First-principles data

compound & space group & case & theory & remark & result \\
\hline
NbW(010) surface & Cmme, No. 67 & 4.5 Å film & PET-OMAD-S (machine-learned potential) & - & E$_{surf}$ 2.76 J m-2 \\
Y$_2$Sc$_2$AlN$_5$ & Cm, No. 8 & neutral aluminum-on-yttrium antisite (AlY) (site 1 of 2), 30-atom cell & HSE06 hybrid DFT & - & calculated largest gap near E$_F$ 1.674 eV; calculated energy of the lowest unoccupied state relative to the highest occupied state 1.674 eV \\
HfNiSi(110) surface & F$\bar{4}$3m, No. 216 & 10.1 Å film & rSCAN & doubtful: it includes the strain energy of another functional's geometry & E$_{surf}$ 2.53 J m-2 \\
PbSnO$_2$ & Pmm2, No. 25 & 2D sheet, 1 layer & DFT-LDA & doubtful & CBM depth below vacuum 2.54 eV \\